According to r2SCAN+rVV10, the reaction SiHCl3(g) → SiCl3* + H* (dissociative adsorption) at the two atoms of one dimer (bare Ge and bare Ge) on otherwise H-passivated Si(001)-2×1 surface (2.36 nm² supercell) has a Si–Ge distance for the bond formed in the reaction, in the product of 2.37 Å and a H–Ge distance for the bond formed in the reaction, in the product of 1.53 Å.

According to ωB97M-V//r2SCAN+rVV10, the reaction Hf* + 4 F* + 4 Sn(acac)2(g) → Hf vacancy + Hf(acac)4(g) + 4 SnF(acac)(g) at a top Hf atom (originally bonded to already come out onto the surface, 6.3 Å from its site, and has 6 F) on fluorinated m-HfO2(-111), F areal density 18.3 × 10¹⁴ cm⁻² (after surface restructuring, in a cell of 1.31 nm²) (remark: r2SCAN+rVV10 missed its lab check on which materials etch; the surface has many rebuilt forms, and lower ones may exist; the surface is metastable, as it has a lower form) has an overall reaction energy per removed atom of 1.92 eV.